Computed values

| compound | system | theory | remark | bond-averaged ICOHP before surface treatment for the retained back bonds to silicon of a raised surface titanium atom binding 4 added Cl [eV] | ICOHP_avg of retained Ti–Si back bonds following the modification step (lifted surface Ti coordinated by 4 introduced Cl) [eV] |
|---|---|---|---|---|---|
| a rearranged form of bare C54-TiSi2(001), after adsorbing 7.7 Cl per nm² | 1.57 nm² cell | r2SCAN+rVV10 | a rebuilt layer, which a real surface needn't reach; from a provisional projection | -2.03 | -2.27 |